First-principles data

Q: What does r2SCAN with HSE06 band edges give for Mo on Nb's site in Nb2MoO8 [P1] (site 1a at 0 0 0) (remark: further charges may be stable; Its formation energy is below zero at every Fermi level, so either the crystal takes up this defect in bulk, or a competing phase that would limit it isn't listed)?
A: The zero-phonon transition energy for hole capture by the q = 0 defect is 2.51 eV, the Franck–Condon shift for hole capture at charge 0 is 0.86 eV, the average phonon energy for hole capture in charge state 0 is 80 meV, the lower bound on the electron–phonon coupling strength (Huang–Rhys S) for hole capture at defect charge 0 is 10.9, the classical hole capture barrier (q = 0) is 0.78 eV and the Eem (radiative h⁺ capture, initial charge 0) is 1.64 eV.

Task: estimate the DFT (r2SCAN) result for the (100) surface of Cu6Fe2SnS8 [P-4m2] (ending in Cu2S2 over CuFe2S2, from the bulk band edges).
Answer: CBM depth below vacuum 5.51 eV

Task: estimate the r2SCAN+rVV10 with HSE06 band edges result for an interstitial H atom in BaSb2Se4 [P21/c] (in the growth that favours it most).
Answer: formation energy (EF = Eg/2) 1.35 eV

Q: What does r2SCAN with HSE06 band edges give for an interstitial Ag atom in anatase titanium(IV) oxide [I41/amd] (in the growth that favours it most) (remark: further charges may be stable)?
A: The formation energy (EF = Eg/2) is 1.84 eV.

Task: estimate the r2SCAN+U result for the (001) facet of WOF3 [P212121] (a half-occupied layer of F termination above W, from the bulk band edges).
Answer: ionisation energy 7.39 eV

Task: estimate the r2SCAN with HSE06 band edges result for substitutional Ti on the Nb site in monoclinic aluminum orthoniobate.
Answer: spectral width of the emission at T = 300 K (e⁻ capture, initial q = 0) 0.77 eV

Task: estimate the HSE06 on a learned potential's paths result for Cd vacancy hopping in ordered Hg0.5Cd0.5Te [P-4m2] (ion charge: 2, path: the easiest).
Answer: migration barrier 1.13 eV

Q: What does r2SCAN+rVV10 give for the (111) facet of ordered InSb0.25As0.75 [P-43m] (a half-occupied layer of In termination above In and, on the other side, a half-occupied layer of In termination above SbAs3)?
A: The mean surface energy γ is 0.84 J m⁻² and the mean tensile surface stress τ (in-plane average) is 0.9 N/m.

Q: What does hybrid DFT (HSE06) give for the (10-11) facet of BaFe4O7 [P63/m] (O termination above O and Fe, from the bulk band edges)?
A: The CBM depth below vacuum is 2.75 eV.

Task: estimate the DFT (r2SCAN) result for the (100) facet of La5Zn2Sn [I4/mcm] (2 La termination above Zn).
Answer: specific surface energy 0.79 J m⁻²

Task: estimate the r2SCAN with HSE06 band edges result for S on N's site in Y2ScN3 [P-3m1] (site 2d at 1/3 2/3 0.85, in the growth that favours it most) (remark: further charges may be stable).
Answer: formation energy (EF = Eg/2) 0.03 eV

Q: What does r2SCAN+rVV10 give for AgHg2InSe4 [I-42m]?
A: The In–Se nearest-neighbor distance is 2.60 angstrom, the Ag–Se nearest-neighbor distance is 2.63 angstrom and the Hg–Se nearest-neighbor distance is 2.67 angstrom.

Task: estimate the DFT (r2SCAN) result for the (10-1) facet of Ag3F8 [P21/c] (AgF3 termination above a half-occupied layer of F and Ag, from the bulk band edges).
Answer: ionisation energy 8.73 eV

Q: What does DFT (r2SCAN) give for the (131) facet of V2NiRh3 [Cmmm] (V2NiRh3 termination above V2NiRh3)?
A: The E_vac − EF is 4.81 eV.

Q: What does DFT (r2SCAN) give for the (001) facet of LaBi2O4I [P4/mmm] (a half-occupied layer of I termination above Bi)?
A: The specific surface energy is 0.28 J m⁻².

Q: What does r2SCAN with HSE06 band edges give for substitutional Cu on the Mg site in NaCl-type magnesium selenide (in the growth that favours it most) (remark: further charges may be stable)?
A: The formation energy (EF = Eg/2) is 0.52 eV.